When the reaction O-WF5* + MeNH2 → O-WF4(NHMe)* + HF (co-reactant's ligand exchange; following O-H* + WF6 → O-WF5* + HF; the grafted W is bonded to one O of the surface) on α-cristobalite SiO2(101) with 4.9 single silanols per nm² (1.63 nm² cell) is calculated with r2SCAN+rVV10, the d_W–N (newly formed bond, final state) is 1.92 angstrom and the d_H–O (newly formed bond, final state) is 0.97 angstrom.